At the PBEsol level, cubic perovskite CsHgF3 (remark: doubtful) shows a reciprocal of the direction-averaged inverse hole effective mass of 0.848 mₑ.
According to HSE06, wolframite-type nickel molybdate (-1% equibiaxial strain in (001)) (remark: not the ground state) has a maximum first-shell bond length around molybdenum of 2.139 Å and a strain perpendicular to the (001) plane of 0.756 %.
According to G0W0+BSE, tetragonal gallium niobate (space group I-4, No. 82) (+2% uniaxial deformation along [110], cell otherwise fixed) has a binding energy Eb of the lowest-energy direct exciton of 2.566 eV, an energy of the first bright exciton of 5.200 eV and a BSE refractive index at 589 nm of 1.637.
At the HSE06 level, tetragonal TiAlN2 (space group P4/mmm, No. 123) (remark: doubtful: it includes the strain energy of another functional's geometry) shows a mixing energy relative to AlN and TiN in the Fm-3m structure of 180.7 meV per atom.
At the PBEsol level, monoclinic SnTaSbO6 (space group C2, No. 5) shows a formation enthalpy of -1.98 eV atom⁻¹.
According to PBEsol, TaVPt6 (space group Cmmm) has a N(E) within ~0.4 eV of EF of 0.692 states/eV per atom, a DOS spin polarization near EF of 15.14 %, a Voigt–Reuss–Hill shear modulus of 126.1 GPa, a Hill-averaged Young's modulus of 329.6 GPa, a maximum phonon frequency at Γ (simulation cell) of 194.1 cm⁻¹ and a largest single-site spin moment (m_max) of 0.695 μ_B.
At the GLLB-SC level, tetragonal MgHgSiGeP4 (space group I-4, No. 82) shows a reciprocal of the direction-averaged inverse hole effective mass of 0.338 mₑ.
At the r2SCAN+rVV10 level, tetragonal AgCuMgSiTe4 (space group I-4, No. 82) shows a reciprocal of the direction-averaged inverse hole effective mass of 0.279 mₑ.
According to vdW-DF, hexagonal LiCuSe (space group P-6m2, No. 187) has a lowest Γ-point phonon frequency excluding acoustic modes (imaginary reported as negative) of 50.89 cm⁻¹.
At the GLLB-SC level, tetragonal Cd2HgZnTe4 (space group P-4m2, No. 115) shows an average electron effective mass of 0.06 mₑ.
According to r2SCAN, NiAs-type NbS (space group P63/mmc) (-3% biaxial strain in the (10-10) plane) has a lowest Γ-point phonon frequency excluding acoustic modes (imaginary reported as negative) of 153.1 cm⁻¹.
At the r2SCAN0 level, rhombohedral SrHfF6 (space group R-3m, No. 166) shows a calculated direct band gap of 10.21 eV.
At the LDA level, tetragonal AgSc3As2Se2 (space group P-4m2, No. 115) shows a calculated VBM–CBM gap of 1.05 eV.
According to BLYP, Sr2ScLaIr (space group P4/mmm) has a lowest Γ-point phonon frequency excluding acoustic modes (imaginary reported as negative) of 52.48 cm⁻¹.
At the LDA level, monoclinic Sr4MnPdO6 (space group C2/m, No. 12) (remark: doubtful: it includes the strain energy of another functional's geometry) shows a mixing energy relative to Sr2MnO3 and Sr2PdO3 in the Immm structure of -21.84 meV per atom.
According to LAK, hexagonal lead(II) telluride (space group P6_3/mmc, No. 194) has a calculated direct band gap of 0.803 eV. Experimentally, PbTe (rocksalt, Fm-3m) has a smallest direct gap of 0.32 eV (300 K, direct).